{"formula": "C2/m β-Ga2O3 with 1.67% H substitution on the O sublattice (9.5×10²⁰ dopants/cm³)", "case": "neutral dopant in a periodic supercell, site coordinated by 3 Ga (1 tetrahedral), undoped r2SCAN lattice parameters, Cs site symmetry, without SOC", "xc": "HSE06 on r2SCAN geometries", "remark": "not checked against measurements; another form is close in energy, and other methods may prefer it", "Fermi level relative to the conduction band minimum in the rigid-band model of the undoped host with the same number of electrons [eV]": 1.044, "DOS at the Fermi level in the rigid-band approximation (undoped host, same electron density) [per eV per cm³]": 1.7e+21}
{"formula": "amorphous SiO2 surface with an OH density of 4.1 nm⁻²", "case": "reaction C4H10O3P* + H* → C4H10 + HO3P* at a full inhibitor layer of butylphosphonic acid (bound by BuPO3H2 + OH* → PC4H10O3* + H2O; 3.4 per nm²), slab cell with a surface area of 1.45 nm²", "xc": "HSE06-D3(BJ)//r2SCAN+rVV10", "remark": "r2SCAN+rVV10 missed its lab check on layers' densities and losses; one patch of a glass that a learned potential made; other bonds change too; the slab has a lower form", "reaction energy before product desorption [eV]": 2.71, "ΔE_rxn to the separated products [eV]": 3.21, "product desorption energy [eV]": 0.50}
{"formula": "gaseous Co(MeCp)(CO)2", "case": "name: dicarbonyl(methylcyclopentadienyl)cobalt", "xc": "B2GP-PLYP-D3(BJ)//ωB97X-D3(BJ)", "remark": "not checked against measurements; the double hybrid and the other functionals disagree", "adiabatic electron affinity EA_ad [eV]": -1.43, "vertical detachment energy of the anion [eV]": 0.14}
{"formula": "decomposition of adsorbed CH2CNC to adsorbed CH2C and adsorbed CN on Co/Si-terminated CoSi(100)", "xc": "r2SCAN+rVV10//rev-vdW-DF2", "remark": "not checked against measurements; the slab's lower magnetic state isn't used", "ΔE_rxn (species adsorbed separately) [eV]": 0.35}
{"formula": "non-crystalline Ga-Zn oxide of metal composition Ga:Zn = 1:1", "case": "O atom (bonded to 1 Ga and 2 Zn; 3.21 Å from the defect) at interstitial H (charge -1; as H on metal; nearest metals Zn at 1.7 Å, Zn at 1.9 Å, Ga at 2.4 Å, Ga at 3.2 Å and Zn at 3.3 Å)", "xc": "HSE06 on r2SCAN geometries", "remark": "such values missed their lab check; a learned potential made the glass; usually not the lowest form at this charge", "C_Q(¹⁷O) [MHz]": 5.22}
{"formula": "otherwise clean Ge(001)-2×1", "case": "reaction H* + H* → H2(g) (recombinative desorption) at neighbouring atoms of two dimers in one row (Ge-H and Si-H), 2.56 nm² cell", "xc": "RPBE//r2SCAN+rVV10", "remark": "not checked against measurements; includes a rearrangement after desorption", "E_des of the gaseous product [eV]": -0.18}
{"formula": "the gas-phase reaction SnH3Et → SnH3 + Et", "xc": "a collision-limit estimate on ωB97M-V//PBE0-D3(BJ)", "remark": "not checked against measurements", "log10 of the upper-bound first-order rate constant (s⁻¹) in the high-pressure limit at 200 °C": -10.7, "log10 of the upper-bound first-order rate constant (s⁻¹) in the high-pressure limit at 300 °C": -5.6, "log10 of the upper-bound first-order rate constant (s⁻¹) in the high-pressure limit at 400 °C": -2.0}
{"formula": "InP(100)-(2×2), ending in P dimers with one H each", "case": "etch step *In + *PH2 + HF(g) → *In-F + PH3(g) (HF turning PH2 into PH3; once the site has reacted with 1 HF), A = 1.39 nm² per surface cell", "xc": "HSE06-D3(BJ)//r2SCAN+rVV10", "remark": "not checked against measurements; a better way to the gas may need less; its electronic state is in doubt; the product is barely a minimum", "desorption energy (E_des) of the gas-phase product [eV]": 2.46}
{"formula": "a free-standing (100) film of 6 cation layers cut from polar orthorhombic (Pca21) ZrO2", "case": "polar axis c, with 2 × (O replaced by 2 F) on each face per 26 Å² cell", "xc": "r2SCAN+rVV10", "remark": "the same calculation in HSE06 missed its lab check; the k-mesh can miss a band edge", "IP (bulk VBM, average of both sides) [eV]": 9.37}
{"formula": "Si(110):H (1 H per top Si)", "case": "etch step (*Si)(*SiH)SiCl2 → the surface without it + SiCl2(g) (SiCl2 leaving; once the site has reacted with 1 HCl), 1.25 nm² slab model", "xc": "r2SCAN+rVV10", "remark": "so low a frequency is only rough", "ν_imag(TS) (lower bound) [cm⁻¹]": 127}
{"formula": "the reaction (Cp)* + O* → cyclo[CCHCHCHCH]* + OH* on Ir(111)", "xc": "harmonic transition-state theory on rev-vdW-DF2", "remark": "this method missed its lab check on barriers", "log10(kf/s⁻¹) at 200 °C, per site at unit coverages": -3.2, "log10(kf/s⁻¹) at 300 °C, per site at unit coverages": -0.3, "log10(kf/s⁻¹) at 400 °C, per site at unit coverages": 1.8, "log10 of the reverse rate constant in s⁻¹ at 300 °C, per site at unit coverages": 6.7}
{"formula": "AlMe3 adsorbed on TiN(111), with a full layer of NH in the places of the next N", "case": "molecular adsorption, coverage 1.08 nm⁻²", "xc": "r2SCAN+rVV10", "remark": "an idealized termination", "minimum Al-N distance between adsorbate Al and surface N [angstrom]": 2.04, "maximum adsorption-induced Al–C bond length change [angstrom]": 0.052}
{"formula": "NiAl (CsCl prototype), Σ5 (310)[001] symmetric tilt GB, Zn on Al site", "case": "on the most open Al site of the GB, 1 solute/0.78 nm²", "xc": "r2SCAN", "remark": "not checked against measurements", "segregation energy relative to a substitutional site in bulk NiAl (negative = favorable segregation) [eV]": -0.05}
{"formula": "AlCl3 adsorbed on the β-Si3N4(0001) surface bearing 6.0 Cl and 6.0 NH groups per nm²", "case": "molecular adsorption, coverage 0.67 nm⁻²", "xc": "r2SCAN+rVV10", "net Bader charge of the adsorbate [e]": 0.00, "shift in the local vacuum level above the surface upon adsorption [eV]": 0.65}
{"formula": "perovskite-structured SrSnO3", "case": "epitaxial (110) film, in-plane biaxial strain of +2%, orthorhombic Pnma, pseudocubic a ≤ b, monodomain, 0 K, strain held fixed", "xc": "r2SCAN+rVV10 with PBEsol's Born charges and ε∞", "remark": "not checked against measurements", "minimum eigenvalue of the total (electronic + ionic) dielectric tensor": 15.5, "middle principal value of the diagonalised static permittivity tensor": 17.2, "largest principal static dielectric constant": 18.6}
{"formula": "amorphous In-Ga-Zn-O (In:Ga:Zn = 1:3:2)", "case": "In atom (bonded to 4 O; to 5 O without the defect; 3.60 Å from the defect) at an O vacancy holding two H (charge +2; as one H on metal and a hydroxyl; the missing O was bonded to 2 Ga and 1 Zn; nearest metals Ga at 1.7 Å, Zn at 1.9 Å, Ga at 2.5 Å, Ga at 3.1 Å and In at 3.5 Å)", "xc": "HSE06 on r2SCAN geometries", "remark": "such values missed their lab check, which had only other elements; a learned potential made the glass", "C_Q (e²qQ/h) of ¹¹⁵In [MHz]": 332}